Calculations on Zr4Pd2BiSb5 (I-42m, tetragonal) with PET-OMat-S (machine-learned potential) yield a formation energy of -0.54 eV per atom. With HSE06, we obtain for Ti6VMoC6N2 (Pm) (remark: doubtful: it includes the strain energy of another functional's geometry) a formation energy of -1.07 eV per atom. With r2SCAN+SOC, we obtain for Ti2In2N (R-3m, rhombohedral) (remark: doubtful: it includes the strain energy of another functional's geometry) a formation energy of -0.94 eV per atom. With rev-vdW-DF2, we obtain for LaRhSi2 (Cmcm, orthorhombic) (remark: doubtful: it includes the strain energy of another functional's geometry) a formation energy of -0.88 eV per atom. With HSE06, we obtain for MgSn2Pb2Se5 (Cm, monoclinic) a formation energy of -0.66 eV per atom. Calculations on Li8SO3 (Pm-3m) with AM05 yield a formation energy of -1.55 eV per atom. With r²SCAN, we obtain for Ba2SrInGaSn2 (P1, triclinic) a formation energy of -0.71 eV per atom. Calculations on Ag4Au4Al (Cm, monoclinic) with PET-OMat-S (machine-learned potential) yield a formation energy of -0.13 eV per atom. Calculations on Au6Sn2Bi3Sb (Amm2, orthorhombic) with r2SCAN+SOC (remark: doubtful: it includes the strain energy of another functional's geometry) yield a formation energy of 0.00 eV per atom. Calculations on Zr6AuAg (I4/mmm, tetragonal) with r2SCAN+D3(BJ) (remark: doubtful: it includes the strain energy of another functional's geometry) yield a formation energy of -0.20 eV per atom. With MACE-MPA-0 (machine-learned potential), we obtain for SrRu2O6 (P-31m, trigonal) a formation energy of -1.60 eV per atom. Calculations on MnPt6Ni5 (P2/m, monoclinic) with MACE-MPA-0 (machine-learned potential) yield a formation energy of -0.17 eV per atom. With rev-vdW-DF2, we obtain for MoOCl4 (I4) a formation energy of -1.26 eV per atom. In the lab, MoOCl4 (phase not stated) shows a formation enthalpy of -153 kcal/mol (298 K). With HSE06+D3(BJ), we obtain for a freestanding sheet of Ga6Se5S (Cm, monoclinic) (1 ML) (remark: doubtful: it includes the strain energy of another functional's geometry) a formation energy of -0.61 eV per atom. With PBEsol, we obtain for Sc2RhGa3 (P6_3/mmc, hexagonal) a formation energy of -0.79 eV per atom. With r2SCAN+D3(BJ), we obtain for Sc2TiO5 (Cmcm, orthorhombic) a formation energy of -3.69 eV per atom. Calculations on TiNb2C2 (C2/c, monoclinic) with HSE06 (remark: doubtful: it includes the strain energy of another functional's geometry) yield a formation energy of -0.77 eV per atom. With r²SCAN, we obtain for ordered PbS0.25Se0.75 (P2_1/m, monoclinic) a formation energy of -0.68 eV per atom. With PBEsol, we obtain for SbTaO4 (Cmc21) a formation energy of -2.28 eV per atom. Calculations on Sr2InSn (P2_1/m, monoclinic) with OFR2 (remark: doubtful: it includes the strain energy of another functional's geometry) yield a formation energy of -0.66 eV per atom. Calculations on TiSnTaS6 (Cm, monoclinic) with LDA (remark: doubtful: it includes the strain energy of another functional's geometry) yield a formation energy of -1.02 eV per atom. Calculations on tolbachite (copper dichloride) with PET-OMat-S (machine-learned potential) (remark: doubtful: it includes the strain energy of another functional's geometry) yield a formation energy of -0.68 eV per atom. When it is measured, the formation enthalpy is -220.1 kJ/mol (298 K). Calculations on Ca4HfNb3N8 (R-3m, rhombohedral) with LDA (remark: doubtful: it includes the strain energy of another functional's geometry) yield a formation energy of -1.96 eV per atom. With HSE06, we obtain for ScPt4Al3 (R-3m, rhombohedral) (remark: doubtful: it includes the strain energy of another functional's geometry) a formation energy of -1.23 eV per atom.